{"compound": "Sb1 Se1 Te2 Y4", "space_group": "P2/m", "method": "r2SCAN+rVV10", "mean Bader charge (Y) [e]": 1.67, "mean Bader charge (Sb) [e]": -1.93, "mean Bader charge (Te) [e]": -1.50, "mean Bader charge (Se) [e]": -1.74}